Calculated properties

Formula	Space group	System	Method	ΔHf [eV per atom]
K4PbO4	P-1	-	GGA-PBE	-1.2
KCoS2	I-42d	-	r²SCAN	-0.8
CaTa2O4	Pmc2_1	-	r²SCAN	-2.9
MoNi3B4	P63/m	-	GGA-PBE	-0.3
RbPdAuS2	Fddd	spin-unpolarized	r2SCAN+rVV10	-0.7
CsMo3Se3	P63/m	-	r²SCAN	-0.9
VMo3O6	R-3	-	r2SCAN+U	-2.1
SiNH	P2_13	-	GGA-PBE	-0.5